Calculated properties

Q: What does MACE-MPA-0 (machine-learned potential) give for Ta substituting for Nb in Nb4FeP (P4/mcc) (1 in 16)?
A: The substitution energy E_sub is 0.0 eV.